Simulation summary

O-doped AlSb (F-43m, 6.25% of Sb sites substituted, 1.1×10²¹ cm⁻³), periodic neutral dopants, r2SCAN+rVV10 lattice of the undoped material, dopant site symmetry 3m, SOC not included | r2SCAN (remark: not checked against measurements) | calculated average energy of the next-to-lowest majority-spin dopant-induced band in the gap, from the valence band edge: 1.41 eV | calculated lower edge of the second-lowest majority-spin in-gap impurity band relative to the valence band maximum: 1.14 eV | calculated top of the second-lowest majority-spin impurity band in the gap above the valence band edge: 1.55 eV | electron occupancy of the next-to-lowest majority-spin impurity band in the gap: 0.0 % | O weight of the second-lowest majority-spin in-gap impurity band: 4 % | fraction of the second-lowest majority-spin in-gap impurity band localized on the neighbors of O: 29 %